Calculated properties

* Na$_{2}$BaSiSe$_{4}$ (I$\bar{4}$2m): PBEsol atomic volume 27.3 Å3/atom